RPBE on r2SCAN geometries run on hydroxylated α-Al2O3(0001), with 15.3 bridging OH per nm², one impact of a neutral 50 eV Ar atom, incident along the normal, on a line that passes 1.44 Å from H 0.8 Å above the top and 0.95 Å from O at the top, slab at 0 K, at the moment of the greatest force on the projectile (remark: not checked against measurements; one trajectory, not a mean) finished: potential energy V (zero for the slab at rest with the projectile far away) = 13.12 eV
PBEsol on r2SCAN geometries run on H-saturated Si(111) (one H per top Si) after 5.2 nm⁻² of exchange, Cl replacing H, one impact of a neutral 50 eV Ar atom, 0° incidence, line of flight 1.16 Å from Cl located 2.0 Å above the top and 1.16 Å from Si located 0.1 Å under the top, surface temperature 0 K, at the frame of greatest force on the projectile (remark: not checked against measurements; one trajectory, not a mean) finished: potential energy V (zero for the slab at rest with the projectile far away) = 12.56 eV
r²SCAN run on bare Cu(110) slab, one impact of a neutral 25 eV Ar atom, 0 K slab, normal-incidence trajectory whose line lies 1.25 Å from one Cu at the top and 1.01 Å from another Cu 1.1 Å under the top, taken at the projectile's force maximum (remark: not checked against measurements; one trajectory, not a mean) finished: potential energy V (zero for the slab at rest with the projectile far away) = 12.70 eV
RPBE on r2SCAN geometries run on amorphous SiO2 with 4.1 Si-CH3 per nm², one impact of a neutral 25 eV Ar atom, incident along the normal, aimed at a point 0.1 Å from the middle of the widest gap between the top atoms, on a line that passes 1.83 Å from O 1.7 Å below the top and 1.53 Å from O 2.5 Å below the top, slab at 0 K, at the moment of the greatest force on the projectile (remark: not checked against measurements; one trajectory, not a mean; a learned potential made the glass) finished: potential energy V (zero for the slab at rest with the projectile far away) = 12.57 eV
r2SCAN+rVV10 on r2SCAN geometries run on ML WSe2, one impact of a neutral 25 eV Ar atom, perpendicular impact, aimed 1.12 Å laterally from a surface Se at the very top and 1.16 Å from a W atom 1.7 Å beneath the top, 0 K slab, at the instant of greatest force on the projectile (remark: not checked against measurements; one trajectory, not a mean) finished: potential energy V (zero for the slab at rest with the projectile far away) = 12.02 eV
PBEsol on r2SCAN geometries run on amorphous Si3N4 bearing fluorine and NH in a rearranged geometry, one impact of a neutral 50 eV Ar atom, impact at θ_i = 30°, aimed 1.59 Å off H lying 1.0 Å below the top and 1.66 Å off N lying 1.8 Å below the top, slab held at 0 K, at the moment of strongest force on the projectile (remark: not checked against measurements; one trajectory, not a mean; a learned potential made the glass) finished: potential energy V (zero for the slab at rest with the projectile far away) = 20.64 eV
PBEsol on r2SCAN geometries run on ML WS2, one impact of a neutral 25 eV Ar atom, impinging along the normal, 0.1 Å off the middle of the widest gap between top atoms, lateral distances 1.73 Å and 1.87 Å to two S atoms at the top, 0 K slab, when the force on the projectile peaks (remark: not checked against measurements; one trajectory, not a mean) finished: potential energy V (zero for the slab at rest with the projectile far away) = 10.21 eV
PBEsol on r2SCAN geometries run on bare Mo(110) slab, one impact of a neutral 50 eV Ar atom, 0 K slab, normal-incidence trajectory whose line lies 0.87 Å from one Mo at the top and 0.84 Å from another Mo 2.1 Å under the top, taken at the projectile's force maximum (remark: not checked against measurements; one trajectory, not a mean) finished: potential energy V (zero for the slab at rest with the projectile far away) = 24.03 eV
r²SCAN run on hydroxylated monoclinic HfO2(-111), 2.3 terminal and 2.3 bridging OH groups per square nanometre, one impact of a neutral 25 eV Ar atom, 0° incidence, line of flight 0.89 Å from O located 1.8 Å under the top and 1.97 Å from O located 1.3 Å under the top, surface temperature 0 K, at the frame of greatest force on the projectile (remark: not checked against measurements; one trajectory, not a mean) finished: potential energy V (zero for the slab at rest with the projectile far away) = 13.21 eV
r²SCAN run on self-standing graphene sheet, one impact of a neutral 25 eV Ar atom, normal incidence, aim line 0.76 Å off one topmost C and 0.86 Å off a second topmost C, 0 K, frame of greatest force on the projectile (remark: not checked against measurements; one trajectory, not a mean) finished: potential energy V (zero for the slab at rest with the projectile far away) = 13.53 eV
PBEsol on r2SCAN geometries run on bare Si0.5Ge0.5(100), with buckled dimers (p(2×2)), one impact of a neutral 50 eV Ar atom, incident at 30° from the normal, on a line that passes 1.60 Å from Ge 1.5 Å below the top and 0.75 Å from Ge 2.9 Å below the top, slab at 0 K, at the moment of the greatest force on the projectile (remark: not checked against measurements; one trajectory, not a mean) finished: potential energy V (zero for the slab at rest with the projectile far away) = 24.77 eV
PBEsol on r2SCAN geometries run on TiN(111), with a full layer of NH in the places of the next N, one impact of a neutral 25 eV Ar atom, incident along the normal, on a line that passes 1.44 Å from H 1.0 Å above the top and 1.54 Å from H 1.0 Å above the top, slab at 0 K, at the moment of the greatest force on the projectile (remark: not checked against measurements; one trajectory, not a mean) finished: potential energy V (zero for the slab at rest with the projectile far away) = 15.71 eV